Relaxed structures from a DFT study of these cases:
- interstitial Mg in CoSi2 (Fm-3m)
- Mg on Co's site in CoSi2 (Fm-3m)
- Mg on Si's site in CoSi2 (Fm-3m)
- Mg on Si's site near Si on Co's site in CoSi2 (Fm-3m)

They can include metastable forms and reference structures, such as a clean host or a free molecule. Learned potentials proposed many of the starting structures, and made any amorphous part.

A periodic cell (Co63MgSi128), relaxed in r2SCAN:
192
Lattice="0 10.632 10.632 10.632 0 10.632 10.632 10.632 0" pbc="T T T"
Co 5.324 5.324 -0.002
Si 4 4 1.339
Si 6.64 6.64 1.335
Mg 1.383 1.383 1.383
Si 9.196 9.196 1.42
Co 5.33 2.668 2.668
Co 2.668 5.33 2.668
Co 7.974 5.314 2.661
Co 5.314 7.974 2.661
Co 10.625 7.975 2.652
Co 7.975 10.625 2.652
Si 4 1.339 4
Si 1.339 4 4
Si 3.99 3.99 3.99
Si 6.649 3.993 3.993
Si 3.993 6.649 3.993
Si 6.646 6.646 3.987
Si 9.302 6.641 3.992
Si 6.641 9.302 3.992
Si 9.3 9.3 4.015
Si 11.957 9.294 4.021
Si 9.294 11.957 4.021
Si 11.961 11.961 4.033
Co 5.324 -0.002 5.324
Co 2.668 2.668 5.33
Co 7.974 2.661 5.314
Co -0.002 5.324 5.324
Co 5.318 5.318 5.318
Co 10.631 5.315 5.315
Co 2.661 7.974 5.314
Co 7.971 7.971 5.32
Co 5.315 10.631 5.315
Co 10.623 10.623 5.332
Si 6.64 1.335 6.64
Si 3.993 3.993 6.649
Si 6.646 3.987 6.646
Si 9.302 3.992 6.641
Si 1.335 6.64 6.64
Si 3.987 6.646 6.646
Si 6.644 6.644 6.644
Si 9.303 6.645 6.645
Si 11.953 6.646 6.646
Si 3.992 9.302 6.641
Si 6.645 9.303 6.645
Si 14.616 9.303 6.649
Si 6.646 11.953 6.646
Si 11.962 11.962 6.646
Si 14.621 11.96 6.649
Si 9.303 14.616 6.649
Si 11.96 14.621 6.649
Si 9.297 9.297 6.654
Si 11.962 9.298 6.653
Si 9.298 11.962 6.653
Co 5.314 2.661 7.974
Co 10.625 2.652 7.975
Co 2.661 5.314 7.974
Co 7.971 5.32 7.971
Co 5.32 7.971 7.971
Co 10.63 7.975 7.975
Co 15.942 7.972 7.972
Co 2.652 10.625 7.975
Co 7.975 10.63 7.975
Co 13.287 10.633 7.974
Co 10.633 13.287 7.974
Co 7.972 15.942 7.972
Si 9.196 1.42 9.196
Si 1.42 9.196 9.196
Si 6.641 3.992 9.302
Si 9.3 4.015 9.3
Si 11.957 4.021 9.294
Si 3.992 6.641 9.302
Si 6.645 6.645 9.303
Si 14.616 6.649 9.303
Si 9.297 6.654 9.297
Si 11.962 6.653 9.298
Si 4.015 9.3 9.3
Si 6.654 9.297 9.297
Si 9.304 9.304 9.304
Si 11.959 9.303 9.303
Si 14.61 9.302 9.302
Si 17.246 9.3 9.3
Si 4.021 11.957 9.294
Si 6.653 11.962 9.298
Si 9.303 11.959 9.303
Si 11.96 11.96 9.304
Si 14.612 11.963 9.301
Si 17.247 11.96 9.298
Si 6.649 14.616 9.303
Si 9.302 14.61 9.302
Si 11.963 14.612 9.301
Si 14.617 14.617 9.304
Si 9.3 17.246 9.3
Si 11.96 17.247 9.298
Co 7.975 2.652 10.625
Co 5.315 5.315 10.631
Co 10.623 5.332 10.623
Co 2.652 7.975 10.625
Co 7.975 7.975 10.63
Co 13.287 7.974 10.633
Co 5.332 10.623 10.623
Co 10.632 10.632 10.632
Co 15.945 10.631 10.631
Co 7.974 13.287 10.633
Co 13.288 13.288 10.632
Co 10.631 15.945 10.631
Si 9.294 4.021 11.957
Si 11.961 4.033 11.961
Si 6.646 6.646 11.953
Si 11.962 6.646 11.962
Si 14.621 6.649 11.96
Si 9.298 6.653 11.962
Si 4.021 9.294 11.957
Si 6.653 9.298 11.962
Si 9.303 9.303 11.959
Si 11.96 9.304 11.96
Si 14.612 9.301 11.963
Si 17.247 9.298 11.96
Si 4.033 11.961 11.961
Si 6.646 11.962 11.962
Si 9.304 11.96 11.96
Si 11.96 11.96 11.96
Si 14.613 11.961 11.961
Si 17.258 11.96 11.96
Si 6.649 14.621 11.96
Si 9.301 14.612 11.963
Si 11.961 14.613 11.961
Si 14.617 14.617 11.96
Si 17.273 14.621 11.958
Si 9.298 17.247 11.96
Si 11.96 17.258 11.96
Si 14.621 17.273 11.958
Si 19.861 12.055 12.055
Si 12.055 19.861 12.055
Co 10.633 7.974 13.287
Co 7.974 10.633 13.287
Co 13.288 10.632 13.288
Co 10.632 13.288 13.288
Co 15.946 13.288 13.288
Co 13.288 15.946 13.288
Co 18.594 15.957 13.291
Co 15.957 18.594 13.291
Co 21.199 13.361 13.361
Co 13.361 21.199 13.361
Si 9.303 6.649 14.616
Si 11.96 6.649 14.621
Si 6.649 9.303 14.616
Si 9.302 9.302 14.61
Si 11.963 9.301 14.612
Si 14.617 9.304 14.617
Si 6.649 11.96 14.621
Si 9.301 11.963 14.612
Si 11.961 11.961 14.613
Si 14.617 11.96 14.617
Si 17.273 11.958 14.621
Si 9.304 14.617 14.617
Si 11.96 14.617 14.617
Si 14.617 14.617 14.617
Si 17.271 14.617 14.617
Si 11.958 17.273 14.621
Si 14.617 17.271 14.617
Si 17.275 17.275 14.623
Si 19.901 14.654 14.654
Si 14.654 19.901 14.654
Co 7.972 7.972 15.942
Co 10.631 10.631 15.945
Co 13.288 13.288 15.946
Co 15.947 15.947 15.947
Co 18.594 13.291 15.957
Co 13.291 18.594 15.957
Si 9.3 9.3 17.246
Si 11.96 9.298 17.247
Si 9.298 11.96 17.247
Si 11.96 11.96 17.258
Si 14.621 11.958 17.273
Si 11.958 14.621 17.273
Si 14.617 14.617 17.271
Si 17.275 14.623 17.275
Si 14.623 17.275 17.275
Si 17.277 17.277 17.277
Si 19.925 17.271 17.271
Si 17.271 19.925 17.271
Co 15.957 13.291 18.594
Co 13.291 15.957 18.594
Co 21.256 18.596 18.596
Co 18.596 21.256 18.596
Si 19.834 19.834 19.834
Si 12.055 12.055 19.861
Si 14.654 14.654 19.901
Si 17.271 17.271 19.925
Co 13.361 13.361 21.199
Si 21.213 21.213 21.213
Co 18.596 18.596 21.256
